DFT results

VASP (RPBE) predicts that Cu(111) with a lattice strain of −1% (165 °C, 100 Pa) (remark: counted from water less hydrogen) has a ΔE_O of 1.08 eV.
Our DFT code (PBE) predicts that Pt/Ru(0001) (ε = −1.5%, T = 300 °C, p = 100 Pa) (remark: counted from water less hydrogen) has a ΔE_O of 1.93 eV.
Our DFT code (PBE) predicts that Pt on Rh(111) at 100 Pa and 250 °C (remark: counted from water less hydrogen) has a ΔE_O of 1.92 eV.
VASP (RPBE) predicts that the −1% strained Pt/Co/Ru(0001) surface at a temperature of 400 °C and a pressure of 10000 Pa (remark: counted from water less hydrogen) has a ΔE_O of 2.33 eV.
VASP (RPBE) gives osmium (0001) held at 90 °C under a pressure of 10000 Pa (remark: counted from water less hydrogen) a ΔE_O of 0.07 eV.
Our DFT code (PBE) gives the Ag3Pd overlayer on Pd(111) (100 °C, 100 Pa) (remark: counted from water less hydrogen) a ΔE_O of 1.96 eV.
RPBE gives Cu/Ru(0001) at −1% strain, 150 °C, 100 Pa (remark: counted from water less hydrogen) a ΔE_O of 0.78 eV.
VASP (RPBE) predicts that Os3Pd/Os(0001) (ε = −1.5%, T = 25 °C, p = 1 Pa) (remark: counted from water less hydrogen) has a ΔE_O of -0.17 eV.
VASP (RPBE) gives Ir3Au/Ru(0001) (ε = −1%, T = 300 °C, p = 10000 Pa) (remark: counted from water less hydrogen) a ΔE_O of 1.05 eV.
Our DFT code (PBE) predicts that the Os/Ir/Ru(0001) surface (T = 190 °C, p = 10000 Pa) (remark: counted from water less hydrogen) has a ΔE_O of -0.22 eV.
Our DFT code (PBE) gives the Os/Ru/Rh(111) surface (T = 190 °C, p = 10000 Pa) (remark: counted from water less hydrogen) a ΔE_O of -0.13 eV.
RPBE gives Ir(111) with a lattice strain of +2% (300 °C, 100 Pa) (remark: counted from water less hydrogen) a ΔE_O of 0.80 eV.
RPBE gives the Ir/Re/Ru(0001) surface (T = 150 °C, p = 100 Pa) (remark: counted from water less hydrogen) a ΔE_O of 1.29 eV.
RPBE gives the Cu3Pt overlayer on Ir(111) (25 °C, 1000 Pa) (remark: counted from water less hydrogen) a ΔE_O of 1.02 eV.
RPBE predicts that Ir3Ru/Ru(0001), 160 °C, 10000 Pa (remark: counted from water less hydrogen) has a ΔE_O of 0.72 eV.
Our DFT code (PBE) predicts that Rh on Ru(0001) at 100 Pa and 45 °C (remark: counted from water less hydrogen) has a ΔE_O of 0.69 eV.
Our DFT code (PBE) predicts that Os/Ru(0001) (ε = +2%, T = 275 °C, p = 10000 Pa) (remark: counted from water less hydrogen) has a ΔE_O of -0.27 eV.
RPBE gives the −1.5% strained Pt/Ir/Ru(0001) surface at a temperature of 75 °C and a pressure of 100 Pa (remark: counted from water less hydrogen) a ΔE_O of 2.29 eV.
RPBE predicts that Pt(111) with a lattice strain of +2% (350 °C, 10000 Pa) (remark: counted from water less hydrogen) has a ΔE_O of 1.34 eV.
Our DFT code (PBE) gives Pt on Ir(111) at 10000 Pa and 190 °C (remark: counted from water less hydrogen) a ΔE_O of 1.79 eV.
VASP (RPBE) gives Os3Cu/Os(0001) at +2% strain, 400 °C, 100 Pa (remark: counted from water less hydrogen) a ΔE_O of -0.63 eV.